DFT results

Formula; Space group; Case; Theory; Remark; Isotropic ¹¹⁵In hyperfine coupling a [MHz]; Axial ¹¹⁵In hyperfine coupling b (A∥ = a + 2b) [MHz]
cubic In2O3; -; nearest-neighbor O(i)–Ti(In) pair, charge +2, spin 1/2, on the In site with 6 O at a mean 2.19 Å, about C1 symmetry, nucleus: In with 6 O at 2.09 to 2.27 Å, 2.27 Å from the atom with the most spin; r2SCAN on HSE06 geometries; the isotropic part lacks core polarization; -24.4; 0.83
cubic InP; F-43m, #216; nearest-neighbor Cd(In)–Cd(In) pair, charge -1, spin 1/2, about C2v symmetry, nucleus: In with 4 P at 2.55 to 2.57 Å, 6.4 Å from the atom with the most spin, mean of 2 alike; DD-PBE0 on HSE06 geometries; "probably depends on the cell's size; rough, as it's sensitive to the k-mesh; the isotropic part lacks core polarization"; -28.1; 5.51
InGaZnO4; P2/m; N on O's site next to W on In's site, Ga and Zn ordered in rows, charge +1, spin 1/2, on the In site with 6 O at a mean 2.19 Å and the O site with 1 Ga and 3 In at a mean 2.15 Å, about Cs symmetry, nucleus: In with 6 O at 2.15 to 2.23 Å, 3.32 Å from the atom with the most spin, mean of 2 alike; DD-PBE0 on HSE06 geometries; "sensitive to the k-mesh; the isotropic part lacks core polarization"; 523; 6.44